Calculated properties

| crystal | case | functional | remark | calculated Eg [eV] |
|---|---|---|---|---|
| rutile TiO2 | (111) film strained 50% of the way to the lattice of RhO2, space group C2/m | DD-PBE0 on r2SCAN+rVV10 geometries | not checked against measurements; its symmetry isn't settled | 3.02 |